Computed values

| crystal | symmetry | functional | remark | E_mix (ref. Ga2Se3 and Ga2Te3, both C2/m) [meV per atom] |
|---|---|---|---|---|
| Ga2TeSe2 | Cm | vdW-DF2 | doubtful: the cell and its end members may not have kept one structure | 12.86 |